Calculated properties

r2SCAN on r2SCAN+rVV10 geometries gives a surface Ge atom (bonded to 4 Ge, and to Ti of the adsorbate; 1.7 Å below the adsorbate-free surface's top heavy atom) beside the adsorbed product of the step TiCl4 → TiCl3* + Cl* on clean (100) surface of germanium with p(2×2) ordering of buckled dimers (coverage 0.78 per nm²) (remark: the product may have lower forms) a Bader charge of Ge (ground state) of -0.24 e and a Bader charge of Ge (with the core hole, counting its charge) of -0.53 e.